{"formula": "TbCo2Ni3", "sg": "Cmmm", "xc": "GGA-PBEsol", "first-shell Tb bond distance (max.) [angstrom]": 3.110}